At the r²SCAN+SOC level, Cs<sub>2</sub>SrRuO<sub>6</sub> (Fm-3m, #225) shows a theoretical lowest direct bandgap of 0.615 eV.

At the HISS level, In2Ga2S3Se (R3m) shows a theoretical lowest direct bandgap of 2.080 eV.

According to GGA-PBEsol, AlScIn<sub>2</sub>N<sub>4</sub> (Cmmm, #65) has a mean atomic volume of 11 A^3/atom.

At the r²SCAN level, Al<sub>8</sub>P<sub>4</sub>As<sub>3</sub>Sb (P3m1, #156) (-0.75% uniaxial strain parallel to [11-20]) shows a softest optical mode frequency at q = 0 (negative if unstable) of 36.68 cm^-1.

According to SCAN+rVV10, AlNbO4 (I-4m2) has an E<sub>f</sub> of -3.1 eV/atom.

At the GGA-PBEsol level, ScAgGa<sub>2</sub> (P4/mmm, #123) shows a softest optical mode frequency at q = 0 (negative if unstable) of 105.3 cm^-1.

According to GAM, AlPSiS (P3m1) has a m<sub>h</sub>* (harmonic average over directions) of 0.587 m₀.

According to PET-OMAD-S (machine-learned potential), HfSn<sub>3</sub>O<sub>8</sub> (Pmmm, #47) (remark: without LO-TO splitting) has a highest optical phonon frequency at Γ of 750 cm^-1.

According to r²SCAN+rVV10, NiAgIn (Imma, #74) has a mean atomic volume of 18 A^3/atom.

According to r²SCAN, Sr<sub>2</sub>Si<sub>3</sub>Al<sub>5</sub> (P-4m2, #115) (cell parameters taken from Sr<sub>2</sub>Ga<sub>3</sub>Al<sub>5</sub>) (remark: doubtful) has a mean density of states in a window of roughly ±0.2 eV centred on E<sub>F</sub> of 0.369 states/eV per atom.

At the MS-B86bl level, HfZrSiP (R3m) shows a mean density of states in a window of roughly ±0.2 eV centred on E<sub>F</sub> of 0.712 states/eV per atom and a Fermi velocity averaged over the Fermi surface of 3.030 10⁵ m/s.

At the DFT-LDA level, Bi<sub>2</sub>SbAsSe<sub>2</sub>Te<sub>4</sub> (Pm, #6) shows a Voigt–Reuss–Hill shear modulus of 23.49 GPa, a Hill-averaged Young's modulus of 58.54 GPa, a largest normal-mode wavenumber at the simulation cell's Brillouin-zone center of 181.7 cm^-1 and a Poisson's ratio (Voigt–Reuss–Hill average) of 0.246.

According to HSE, tetragonal Ag4OBrI (I4mm) has a mean atomic volume of 22 A^3/atom.

According to MACE-MPA-0 (machine-learned potential), Mn<sub>2</sub>CoNi<sub>9</sub> (P-3m1, #164) has a mean atomic volume of 11 A^3/atom.

According to HSE, Ba2Ga2TaNbO10 (P-1) (+2.4% biaxial strain in the (001) plane, other dimensions held) has a theoretical band gap of 4.5 eV.

At the r²SCAN level, NaZnAsO<sub>4</sub> (I-4, #82) (remark: doubtful) shows a m<sub>h</sub>* (harmonic average over directions) of 5.811 m₀.

According to rigid-ion Morse (force field), MgZn<sub>2</sub>O<sub>3</sub> (I-4m2, #119) (P = 2 GPa) has a mean atomic volume of 12 A^3/atom.

According to GGA-PBEsol, MgAgF<sub>4</sub> (I4/mcm, #140) has a mean density of states in a window of roughly ±0.4 eV centred on E<sub>F</sub> of 0.407 states/eV per atom.

According to TM, GaAlB<sub>2</sub>N<sub>4</sub> (Cm, #8) ((100) in-plane biaxial strain of -2.4%, no out-of-plane cell relaxation) has a strain energy per atom of 21.16 meV/atom and an average in-plane stress (tensile positive) of -17.67 GPa.

According to r²SCAN, Pb<sub>3</sub>ZnSSe<sub>3</sub> (Amm2, #38) has a CBM effective mass of 0.25 m₀.

According to r²SCAN+SOC, RbMgCuSe<sub>2</sub> (Cmme, #67) has a mean atomic volume of 27 A^3/atom.

At the GGA-PBEsol level, K<sub>2</sub>MgSiS<sub>4</sub> (I-42m, #121) shows an average ε<sub>∞</sub> of 4.253, a polarization-averaged long-wavelength refractive index of 2.062 and a Δn (n<sub>e</sub> − n<sub>o</sub>) of 0.108.

At the HSE level, YNi2 (Fd-3m) shows a theoretical band gap of 0.0 eV.

According to PET-MAD-S 1.6 (machine-learned potential), In3AlSbPAs2 (Cm) (remark: without LO-TO splitting) has a highest optical phonon frequency at Γ of 357 cm^-1.